Computed values

ordered W<sub>0.5</sub>Mo<sub>0.5</sub>SSe in P-6m2, No. 187, -1.2% biaxial strain in the (0001) plane by rev-vdW-DF2 -> lowest zone-centre optic mode frequency (negative when imaginary) 25.81 cm⁻¹
hexagonal molybdenum monophosphide by DFT-r2SCAN -> lowest zone-centre optic mode frequency (negative when imaginary) 397.2 cm⁻¹